First-principles data

GaAlO3 (R3), +1% biaxial strain in the (0001) plane | PBE+D3 | harmonic average of the effective mass of holes over crystal directions: 1.637 m_0
rhombohedral Cd5SSe2Te2 (R3m), -1% uniaxial strain along [0001] | Stillinger-Weber (force field) | ΔE vs. the undeformed cell: 0.714 meV/atom | uniaxial stress (+ tensile, − compressive): -0.776 GPa